Q: What does HSE06 give for Bi2O2F6 in P2_1/c?
A: The calculated minimum direct energy gap is 4.29 eV and the calculated band gap including spin-orbit coupling is 4.22 eV.

Q: What does HSE06 give for BeLi2NaF6 in C2/c?
A: The calculated minimum direct energy gap is 4.02 eV.

Q: What does r²SCAN+rVV10 give for YHoK2Te4 in P2/m (remark: 4f levels left out)?
A: The calculated minimum direct energy gap is 1.58 eV, the calculated band gap including spin-orbit coupling is 1.28 eV and the calculated smallest direct gap including spin–orbit coupling (SOC) is 1.28 eV.

Q: What does HSE06 give for Rb2IF in P4/nmm?
A: The calculated minimum direct energy gap is 5.23 eV, the calculated band gap including spin-orbit coupling is 4.90 eV and the calculated smallest direct gap including spin–orbit coupling (SOC) is 4.90 eV.

Task: estimate the HSE06 result for HfCa3Si2O9 in P2_1/c.
Answer: calculated minimum direct energy gap 6.57 eV, calculated band gap including spin-orbit coupling 6.44 eV and calculated smallest direct gap including spin–orbit coupling (SOC) 6.57 eV

Task: estimate the HSE06 result for Mn3K2Cl8 in R-3m.
Answer: calculated minimum direct energy gap 4.99 eV

Q: What does HSE06 give for Fe2MgRbBr8 in P1?
A: The calculated minimum direct energy gap is 2.24 eV.

In experiments on Ru2Si3 (P-4c2), the band gap is 0.44 eV (tetragonal (high-temperature), high-temperature phase, from resistivity, resistivity vs temperature) and the band gap is 0.44 eV (high-temperature, thermal gap).
Task: estimate the HSE06 result for tetragonal Ru2Si3 in P-4c2.
Answer: calculated minimum direct energy gap 0.87 eV and calculated band gap including spin-orbit coupling 0.87 eV

Task: estimate the HSE06 result for In2NaCsI4 in P2/m.
Answer: calculated minimum direct energy gap 2.57 eV, calculated band gap including spin-orbit coupling 2.45 eV and calculated smallest direct gap including spin–orbit coupling (SOC) 2.49 eV

Q: What does HSE06 give for BaZrAs2O8 in C2/m?
A: The calculated minimum direct energy gap is 5.73 eV and the calculated band gap including spin-orbit coupling is 5.73 eV.

When LiCl (Fm-3m) is measured, the band gap is 9.5 eV (approximate, exciton absorption not clearly separated, optical absorption) and the band gap is 9.4 eV (rock salt, mostly low-temperature values).
Q: What does HSE06 give for rock salt LiCl?
A: The calculated minimum direct energy gap is 7.78 eV and the calculated band gap including spin-orbit coupling is 7.74 eV.

Task: estimate the HSE06 result for MoNaFr2Br6 in Fm-3m.
Answer: calculated minimum direct energy gap 3.09 eV